Computed values

We ran transition-state theory on ωB97M-V//r2SCAN+rVV10 on the reaction Hacac → acac* + H* (by O-H scission, opening one of the surface's Si-O bonds; Hacac = acetylacetone (enol)) on methylated amorphous SiO2 with 2.8 Si-CH3/nm² and 1.4 OH/nm² (model of SiOCH) (supercell area 1.45 nm², p_gas = 10 Pa) (remark: r2SCAN+rVV10 missed its lab check on sticking probabilities; a lower path may exist; one patch of a glass that a learned potential made; the slab may have a lower form; with estimated vibrations) and found that its log10 of the net rate per site in s⁻¹ at 150 °C, for this reaction in the absence of competing ones is -12.0, its log10 of the net rate per site in s⁻¹ at 250 °C, for this reaction in the absence of competing ones is -10.0, its log10 of the net rate per site in s⁻¹ at 350 °C, for this reaction in the absence of competing ones is -8.6 and its log10 of the net rate per site in s⁻¹ at 450 °C, for this reaction in the absence of competing ones is -7.7.

When the reaction O-H* + MoCl5 → O-MoCl4* + HCl at a full inhibitor layer of 1,2,4-triazole (bound by triazole + OH* → C2H2N3* + H2O; 2.7 per nm²) on amorphous Al2O3 surface with an OH density of 7.2 nm⁻² (supercell area 1.11 nm², p_gas = 10 Pa) is calculated with transition-state theory on optB88-vdW//r2SCAN+rVV10 (remark: not checked against measurements; one patch of a glass that a learned potential made; the slab has a lower form; with estimated vibrations), the log10 of the net rate per site in s⁻¹ at 250 °C, for this reaction in the absence of competing ones is 1.1, the log10 of the net rate per site in s⁻¹ at 400 °C, for this reaction in the absence of competing ones is 3.0 and the log10 of the net rate per site in s⁻¹ at 550 °C, for this reaction in the absence of competing ones is 2.5.

We ran transition-state theory on optB88-vdW//r2SCAN+rVV10 on the reaction Hf(MeCp)2Me(OMe) → Hf(MeCp)2(OMe)* + Me* (Hf(MeCp)2Me(OMe) = methoxo(methyl)bis(methylcyclopentadienyl)hafnium) at a full inhibitor layer of 3-hexyne (bound by hexyne → C6H9* + ½ H2; 3.2 per nm²) on bare Ru(0001) (1.57 nm² cell, gas at 10 Pa) (remark: not checked against measurements; a product has no bond to the surface, and might desorb; an unconfirmed saddle; the product can fall back, so it assumes a further step that takes 1 s; with estimated vibrations) and found that its log10 of the net rate per site in s⁻¹ at 150 °C, for this reaction in the absence of competing ones is -23.1, its log10 of the net rate per site in s⁻¹ at 250 °C, for this reaction in the absence of competing ones is -19.8 and its log10 of the net rate per site in s⁻¹ at 350 °C, for this reaction in the absence of competing ones is -19.0.

When the reaction N-H* + Hf(NMe2)4 → N-Hf(NMe2)3* + HNMe2 (Hf(NMe2)4 = tetrakis(dimethylamido)hafnium) at a full inhibitor layer of dichlorodimethylsilane (bound by SiMe2Cl2 + H* → SiC2H6Cl* + HCl; 2.6 per nm²), less one molecule per cell, on a-Si3N4 with an areal density of 4.3 per nm² for NH2 and 4.3 per nm² for NH (supercell area 1.16 nm², p_gas = 10 Pa) is calculated with transition-state theory on ωB97M-V//r2SCAN+rVV10 (remark: not checked against measurements; its edge-sharing tetrahedra may be unusually reactive; one patch of a glass that a learned potential made; the slab has a lower form; with estimated vibrations), the log10 of the net rate per site in s⁻¹ at 150 °C, for this reaction in the absence of competing ones is -5.5, the log10 of the net rate per site in s⁻¹ at 250 °C, for this reaction in the absence of competing ones is -5.6 and the log10 of the net rate per site in s⁻¹ at 350 °C, for this reaction in the absence of competing ones is -5.7.

We ran transition-state theory on rev-vdW-DF2//r2SCAN+rVV10 on the reaction MoF6 → MoF5* + F* at a full inhibitor layer of acetic acid (bound by AcOH → C2H3O2* + ½ H2; 7.4 per nm²), less one molecule per cell, on clean W(110) (supercell area 1.48 nm², p_gas = 10 Pa) (remark: not checked against measurements; a product has no bond to the surface, and might desorb; each molecule is taken to wait as the bound ion; the adsorbed precursor is ionized, so this holds only at about one per cell; the product can fall back, so it assumes a further step that takes 1 s; with estimated vibrations) and found that its log10 of the net rate per site in s⁻¹ at 250 °C, for this reaction in the absence of competing ones is -1.5, its log10 of the net rate per site in s⁻¹ at 400 °C, for this reaction in the absence of competing ones is 0.0 and its log10 of the net rate per site in s⁻¹ at 550 °C, for this reaction in the absence of competing ones is -2.1.

We ran transition-state theory on rev-vdW-DF2//r2SCAN+rVV10 on the reaction Hthd → thd* + H* (by O-H scission; Hthd = 2,2,6,6-tetramethyl-3,5-heptanedione (enol)) on amorphous HfO2 surface with an OH density of 6.7 nm⁻² (supercell area 2.39 nm², p_gas = 10 Pa) (remark: this method missed its lab check on sticking probabilities; a lower path may exist; an unconfirmed saddle; one patch of a glass that a learned potential made; other bonds change too; the product can fall back, so it assumes a further step that takes 1 s; with estimated vibrations) and found that its log10 of the net rate per site in s⁻¹ at 150 °C, for this reaction in the absence of competing ones is 0.6, its log10 of the net rate per site in s⁻¹ at 250 °C, for this reaction in the absence of competing ones is -1.8, its log10 of the net rate per site in s⁻¹ at 350 °C, for this reaction in the absence of competing ones is -3.9 and its log10 of the net rate per site in s⁻¹ at 450 °C, for this reaction in the absence of competing ones is -5.4.